Simulation summary

Calculations on ScAl7O12 (space group R-3) with DFT-r2SCAN yield a reaction exothermicity with solid nickel of 0.00 eV per Ni atom and a first-step nickel uptake by weight of starting material of 0.0 %.
Calculations on cubic NaBr(100) grown on tetragonal Cu2CdGeSe4(001) with r2SCAN+rVV10 yield a work of separation of 0.340 J m-2, a minimum distance across the interface d_min of 2.84 angstrom and an interface dipole barrier of -0.402 eV.
Calculations on MgNb2N2 (space group P-3m1) with vdW-DF-cx yield a calculated band gap of 0.0 eV.
Calculations on trigonal CaMg2N2(0001) covered by cubic AlSb(110) with r2SCAN+rVV10 with HSE06 band edges yield a hole barrier from AlSb into CaMg2N2 of 0.411 eV and an electron barrier from CaMg2N2 into AlSb of -1.34 eV.